Simulation summary

W2O5Cl2 [C2/m]; an independent-particle absorption spectrum (r²SCAN+D4, shifted to HSE06's gap) (remark: by direct transitions alone, 0.07 eV above the indirect gap); photon energy at α = 1 × 10⁴ cm⁻¹ 2.63 eV